Simulation summary

HSE06 gives O_i near the a-HfO<sub>2</sub>/a-SiO<sub>2</sub> interface (on the amorphous HfO<sub>2</sub> side of interface 1 at 1.3 Å, 3 Hf neighbours in the +1 state and 1 Hf + 1 Si in the -2 state) (remark: one site in one model; its depth differs with its charge; this method missed its lab check) an isotropic HFCC (17O) of the atom with the largest spin population, charge state -1 of -42.2 MHz.
HSE06 gives O interstitial near the interface of noncrystalline SiO<sub>2</sub> on noncrystalline InGaZnO<sub>4</sub> (model 2) (site in a-SiO<sub>2</sub> at 1.9 Å from interface no. 2, bound to 1 O in the +1 state and to 1 In plus 1 Si in the -2 state) (remark: one site in one model; this method missed its lab check) an isotropic HFCC (17O) of the atom with the largest spin population, charge state +1 of -50.7 MHz.